Simulation summary

| Crystal | Space group | System | Functional | Remark | Theoretical band gap [eV] |
|---|---|---|---|---|---|
| TiZrPb₂O₆ | P4mm | uniaxial [100] strain of +2% | DFT-PBE | - | 1.79 |
| H4MnO2Br2 | C2/m | - | DFT-PBEsol | not the ground state | 1.43 |